Q: What does rigid-ion Morse (force field) give for the (11-20) surface of MgZn2O3 (P3m1) (6.5 Å film)?
A: The surface energy is 1.28 J/m².